Simulation summary

With RS-DDH, we obtain for BaPbSe2 in R-3m a calculated VBM–CBM gap of 2.25 eV.

Calculations on SeO2 in P42/mbc (+0.75% shear strain between [110] and [001]) with HSE06+D3(BJ) yield a calculated VBM–CBM gap of 5.19 eV.

Calculations on CaRh2GaSi in I4mm (at 15 GPa) with DFT-HSE06 yield a calculated VBM–CBM gap of 0.00 eV.

With DFT (LDA), we obtain for Rb2HfBr4I2 in C2/m (+2.4% uniaxial strain along [010]) a calculated VBM–CBM gap of 2.63 eV.

Calculations on Th3P4-type Zr3N4 (+1% biaxial strain in the (110) plane) with DD-RSH-CAM yield a calculated VBM–CBM gap of 1.51 eV. In experiments on unstrained Zr3N4 (cubic (c-Zr3N4), I-43d), the band gap is 1.6 eV.

With DD-r²SCANH, we obtain for Ca2SnS3 in C2/c (on the lattice of Sr2SnS3) a calculated VBM–CBM gap of 3.07 eV.

With BLYP, we obtain for BaZnCu in P-6m2 (on the lattice of BaAuCu) a calculated VBM–CBM gap of 0.00 eV.

With HSE12s, we obtain for ReSn4 in Fmmm (on the lattice of MnSn4) a calculated VBM–CBM gap of 0.00 eV.

With r²SCAN+rVV10, we obtain for Pb3Sn2Se5 in Immm (remark: doubtful: the gap is so narrow that the bands may be crossed or inverted) a calculated VBM–CBM gap of 0.11 eV.

Calculations on Ga4AlP2As3 in R3m with DFT-HSE06 yield a calculated VBM–CBM gap of 1.90 eV.

With SCAN, we obtain for C11b Cr2Al a calculated VBM–CBM gap of 0.00 eV.

Calculations on CdSiF6 in R-3 (on the lattice of HgSiF6) with DFT-HSE06 yield a calculated VBM–CBM gap of 7.38 eV.